Within r2SCAN, a Ga atom (bonded to 4 O; 2.64 Å from the defect) at interstitial H (charge -1; as a hydroxyl; nearest metals Ga at 2.5 Å, Ga at 2.5 Å, Ga at 2.6 Å, Ga at 2.6 Å and Ga at 3.0 Å) in amorphous In-Ga oxide (In:Ga = 1:5) (remark: not checked against measurements; a learned potential made the glass; metals trap two of the electrons, and in HSE06 such forms are almost never as stable as charge +1; without the cell's charged background, about 0.2 eV higher per unit of positive charge; with the core hole its sign may differ) is found to have a ΔEB(Ga 1s, initial state) with respect to the pristine-film Ga average of 0.01 eV and an initial-state Ga 1s core-level binding energy shift relative to the same atom in the defect-free structure of 0.13 eV. Within r2SCAN, a Ga atom (bonded to 5 O; 3.17 Å from the defect) at interstitial H (charge -1; as a hydroxyl; nearest metals Ga at 2.3 Å, Ga at 2.6 Å, Ga at 2.7 Å, Zn at 3.0 Å and Ga at 3.2 Å) in amorphous Ga-Zn-O with Ga:Zn = 5:1 (remark: not checked against measurements; a learned potential made the glass; metals trap two of the electrons; includes a lasting rearrangement of the glass; without the cell's charged background, about 0.2 eV higher per unit of positive charge; with the core hole its sign may differ) is found to have a ΔEB(Ga 1s, initial state) with respect to the pristine-film Ga average of -0.23 eV and an initial-state Ga 1s core-level binding energy shift relative to the same atom in the defect-free structure of -0.21 eV.